Simulation summary

* hydroxylated α-cristobalite SiO2(101) (single silanols, 4.9 OH/nm²), reaction O-H* + O-SiH3* → (O)2SiH2* + H2 (later ligand exchange; following O-H* + SiH3(NiPr2) → O-SiH3* + HNiPr2; the grafted Si is bonded to one O of the surface), 1.63 nm² surface cell: transition-state theory on HSE06-D3(BJ)//r2SCAN+rVV10 with a CCSD(T) cluster correction (remark: r2SCAN+rVV10 missed its lab check on barriers) log₁₀(k/s⁻¹) for barrier crossing at 100 °C -13.0, log₁₀(k/s⁻¹) for barrier crossing at 200 °C -7.9, log₁₀(k/s⁻¹) for barrier crossing at 300 °C -4.6, log₁₀(k/s⁻¹) for barrier crossing at 400 °C -2.2
* silicon (001)-2x1 passivated with hydrogen except at the sites involved, reaction Si(SiH3)4(g) → Si(SiH3)3* + SiH3* (dissociative adsorption) at the two atoms of one dimer (bare Si and bare Si), 2.36 nm² surface cell: transition-state theory on rev-vdW-DF2//r2SCAN+rVV10 (remark: r2SCAN+rVV10 missed its lab check on barriers) decadic logarithm of the unimolecular rate constant (s⁻¹) for reaction of the adsorbed complex at 400 °C 9.0, decadic logarithm of the unimolecular rate constant (s⁻¹) for reaction of the adsorbed complex at 600 °C 9.8, decadic logarithm of the unimolecular rate constant (s⁻¹) for reaction of the adsorbed complex at 800 °C 10.3, decadic logarithm of the unimolecular rate constant (s⁻¹) for reaction of the adsorbed complex at 1000 °C 10.6
* β-Si3N4(0001) with 6.0 NH2 and 6.0 NH per nm², etch step (*N)ZrF3 + HF(g) → *NH + ZrF4(g) (HF breaking the last Zr-N back bond; once the site has reacted with 2 HF; Zr in place of the reacting Si atom; the site also has a dative bond to *NH2), 1.50 nm² cell: transition-state theory on RPBE//r2SCAN+rVV10 (remark: r2SCAN+rVV10 missed its lab check on barriers) decadic logarithm of the barrier-crossing rate constant in s⁻¹ from the adsorbed state at 25 °C -6.2, decadic logarithm of the barrier-crossing rate constant in s⁻¹ from the adsorbed state at 250 °C 1.9, decadic logarithm of the barrier-crossing rate constant in s⁻¹ from the adsorbed state at 600 °C 6.2